First-principles data

At the DFT (r2SCAN) level, monoclinic TiBiSe₂ (C2/c, #15) shows an elastic constant C46 of -3.5 GPa.

At the DFT (r2SCAN) level, TaNiRuZn (I-4m2) shows an E_form of -0.31 eV/atom.

According to DFT (r2SCAN), tetragonal ZnCa₂SrBa (P4/mmm, #123) has a magnetization M of 0.06 μ_B/atom.

At the DFT (r2SCAN) level, tetragonal GaRhNiLaP (P4/nmm, #129) shows a Rh 4d orbital occupancy per atom of 8.4, a mean energy of the filled rhodium 4d states measured from the Fermi level of -2.57 eV, a Ga 4s orbital occupancy per atom of 1.1, a mean energy of the filled gallium 4s states measured from the Fermi level of -6.85 eV, a Ga 4p orbital occupancy per atom of 2.0 and a mean energy of the filled gallium 4p states measured from the Fermi level of -3.40 eV.

At the DFT (r2SCAN) level, Ba2PtGa5 (Cmcm) shows a resistivity–mean free path product along the worst axis of 64.0 ×10⁻¹⁶ Ω m².

According to r2SCAN+rVV10, triclinic SnTlS₃ (P1̄, #2) has an energy separation between the two highest valence bands of 0.36 eV.

At the DFT (r2SCAN) level, tetragonal AlCoMgLa₂ (P4/mmm, #123) (remark: metallic, and in good metals electrons carry most of the heat) shows a bulk/shear modulus ratio of 2.23, a longitudinal sound velocity of 4.10 km s⁻¹, a transverse acoustic velocity of 2.17 km s⁻¹, a Debye velocity of 2.43 km s⁻¹, a Debye temp. of 242 K and a κ_L,min of 0.53 W/m·K.

At the r2SCAN+rVV10 level, triclinic K₃Nd(C₂O₄)₃·3H₂O (P1̄, #2) shows a bulk modulus K of 31 GPa.